DFT results

CaSc2AlO [P4/mmm, #123]; r2SCAN meta-GGA; absorption of a small sphere in water (400 to 700 nm): 18 μm²/μm³; absorption of a small sphere in water (700 to 1350 nm): 3.7 μm²/μm³
SrCa2Mg3 [P4/mmm]; r2SCAN meta-GGA; absorption of a small sphere in water (400 to 700 nm): 35 μm²/μm³; absorption of a small sphere in water (700 to 1350 nm): 8.5 μm²/μm³